{"formula": "H-passivated Si(100)-2×1 surface made up of H–Si–Si–H dimers", "case": "band of the symmetric Si-Cl stretch of Cl bonded to Si (mixed with the motion of the slab's own bonds; Si-Si stretch of Si bonded to three Cl and Si; one mode per cell) at the reacting site after the step Si-H* + SiCl4 → Si-SiCl3* + HCl, lateral cell size 1.2 nm²", "xc": "rev-vdW-DF2", "remark": "the product may have lower forms", "average length of the stretching bonds [Å]": 2.067}
{"formula": "α-cristobalite SiO2(101) slab bearing 4.9 NH2 per square nanometer of surface", "case": "band of the N-H stretch of NH2 bonded to Hf and Si (the lower in wavenumber of 2 such; one mode per cell) at the reacting site after the step N-H* + HfCl4 → N-HfCl3* + HCl, lateral cell size 1.6 nm²", "xc": "HSE06-D3(BJ)", "remark": "one of several forms of this termination; the product may have lower forms", "average length of the stretching bonds [Å]": 1.021}